Compound	Case	Functional	Remark	min E_seg vs. substitutional solute in bulk Mo (E_seg < 0: segregation favored) [eV]
Ni at the Σ5 (310)[001] symmetric tilt grain boundary in bcc Mo	one solute atom per 0.78 nm²	RPBE	the same calculation in r2SCAN missed its lab check	-0.67